Calculated properties

Q: What does r2SCAN+rVV10 give for a La₂Hf₂O₇(110)/KMgF₃(110) stack?
A: The W_sep is 0.738 J m-2, the shortest interatomic distance across the interface is 2.00 Å and the interfacial dipole is -0.238 eV.

Task: estimate the r2SCAN+rVV10 result for a Lu₂SiO₅(111̄)/SrS₂(100) stack.
Answer: W_sep 1.19 J m-2, shortest interatomic distance across the interface 2.40 Å and interfacial dipole -0.856 eV